Rh interstitial in amorphous SiBCN with an H content of 8%, q = -1, EF = Eg/2 above the VBM, average of the lowest-energy sites of all cells by DFT-r2SCAN (remark: not checked against measurements; the glass is a bond-switching model; the guest binds to a flaw of the glass in some cells; the glass settled further in some cells) -> formation energy in the Rh-rich limit (bulk Rh reference) 0.22 eV, solution energy relative to a free Rh atom -5.19 eV
interstitial Tl in amorphous Al2O3, q = +2, EF = Eg/2 above the VBM, average of the lowest-energy sites of all cells by DFT-r2SCAN (remark: not checked against measurements; a learned potential made the glass; charge or spin leaves the guest in some cells; the glass settled further in some cells) -> formation energy in the Tl-rich limit (bulk Tl reference) 3.09 eV, solution energy relative to a free Tl atom 1.00 eV
NiAl (Pm-3m), V on Al's site by PBEsol on r2SCAN geometries (remark: not checked against measurements) -> defect formation energy of dissolved V, chemical potentials fixed by bulk V and bulk Al 1.30 eV
SiTi (Pnma, No. 62), point defect In_Si, chemical-potential range limited by precipitation of the pure elements or by vacancies forming spontaneously, without other compounds as competing phases by RPBE on r2SCAN geometries (remark: not checked against measurements) -> In impurity formation energy in the Ti-rich limit, referenced to bulk In 0.88 eV, In impurity formation energy in the Si-rich limit, referenced to bulk In 2.36 eV